Simulation summary

amorphous InGaZnO4 quenched at 3 K/ps, Zn atom (with a share of the trapped electrons; neighbours O at 1.93, 2.05 and 2.20 Å; nearest metal Ga at 2.39 Å; 4.01 Å from the defect) at interstitial H (charge -1; as a hydroxyl; nearest metals Ga at 2.4 Å, Zn at 2.5 Å, Zn at 2.6 Å, In at 2.7 Å and In at 2.8 Å)
functional: LAK on r2SCAN geometries
remark: such values missed their lab check; a learned potential made the glass; metals trap two of the electrons, and in HSE06 such forms are almost never as stable as charge +1; includes a lasting rearrangement of the glass
C_Q (e²qQ/h) of ⁶⁷Zn: -26.0 MHz
electric-field-gradient (EFG) asymmetry η: 0.76